Simulation summary

Within PBE, Li3N (space group P6/mmm) is found to have a lowest Γ-point phonon frequency excluding acoustic modes (imaginary reported as negative) of -67.77 cm⁻¹.
orthorhombic GaAlPSb (space group #25) was studied in PBEsol, where its lowest Γ-point phonon frequency excluding acoustic modes (imaginary reported as negative) equals 72.99 cm⁻¹.
Within r2SCAN, wurtzite CdTe (space group P63mc) is found to have a lowest Γ-point phonon frequency excluding acoustic modes (imaginary reported as negative) of 28.29 cm⁻¹.
monoclinic HfTi₃Si₂Ge₂ (space group #6) was studied in PBE, where its lowest Γ-point phonon frequency excluding acoustic modes (imaginary reported as negative) equals 111.0 cm⁻¹.
Within SevenNet-0 (machine-learned potential), monoclinic MnBiS₂Cl (space group #12) is found to have a lowest Γ-point phonon frequency excluding acoustic modes (imaginary reported as negative) of 32.98 cm⁻¹.
Within r2SCAN, hexagonal InCuAl₂O₄ (space group #187) is found to have a lowest Γ-point phonon frequency excluding acoustic modes (imaginary reported as negative) of 61.96 cm⁻¹.
Within SevenNet-l3i5 (machine-learned potential), tetragonal WMoO₆ (space group #139) is found to have a lowest Γ-point phonon frequency excluding acoustic modes (imaginary reported as negative) of -228.8 cm⁻¹.
tetragonal HfO₂ (applied [100]–[001] shear of +3%) was studied in PBE, where its lowest Γ-point phonon frequency excluding acoustic modes (imaginary reported as negative) equals 49.08 cm⁻¹.
Within PET-OMat-S (machine-learned potential), monoclinic RuBi₂FeO₆ (space group #12) is found to have a lowest Γ-point phonon frequency excluding acoustic modes (imaginary reported as negative) of -242.8 cm⁻¹.
Ga2PAs (space group P-4m2) (+1% biaxial strain in the (100) plane, other dimensions held) was studied in PBEsol, where its lowest Γ-point phonon frequency excluding acoustic modes (imaginary reported as negative) equals 69.29 cm⁻¹.
A sheet of C (+1% uniaxial strain in its plane, at right angles to a shortest lattice vector) was studied in PW91, where its lowest Γ-point phonon frequency excluding acoustic modes (imaginary reported as negative) equals 814.9 cm⁻¹.
Within PBE, 2H-AgAlO₂ is found to have a lowest Γ-point phonon frequency excluding acoustic modes (imaginary reported as negative) of 51.66 cm⁻¹.
A sheet of MoSSe (+3.6% uniaxial strain along a shortest lattice vector) was studied in PBE, where its lowest Γ-point phonon frequency excluding acoustic modes (imaginary reported as negative) equals 195.7 cm⁻¹.
Si3Se2O4 (space group C2) was studied in MACE-MPA-0 (machine-learned potential), where its lowest Γ-point phonon frequency excluding acoustic modes (imaginary reported as negative) equals 23.01 cm⁻¹.
Within PBE, an atomically thin sheet of GaS (+3% in-plane biaxial strain) is found to have a lowest Γ-point phonon frequency excluding acoustic modes (imaginary reported as negative) of 65.60 cm⁻¹.
An atomically thin sheet of BN was studied in PBE, where its lowest Γ-point phonon frequency excluding acoustic modes (imaginary reported as negative) equals 804.5 cm⁻¹.